Computed values

According to DFT (PBEsol), the band of the bend of OH bonded to Si (mixed with the Si-O stretch of OH bonded to Si; motion of the slab's own bonds; the lower in wavenumber of 2 such; 2 modes per cell) at the reacting site after the step O-SiMe3* + AlCl3 → O-AlCl2* + SiMe3Cl (earlier: SiMe3(NMe2) binds at O-H and loses NMe2 as HNMe2) on α-cristobalite SiO2(101) surface with 4.9 single silanol groups per nm² (1.6 nm² cell) (remark: such values missed their lab check in r2SCAN+rVV10; the product may have lower forms) has a harmonic wavenumber (intensity-weighted mean) of 866 cm-1.